Computed values

Calculations on ordered AgInSe0.5S1.5 (C2) with rev-vdW-DF2 yield a formation energy from the elements of -0.42 eV atom⁻¹.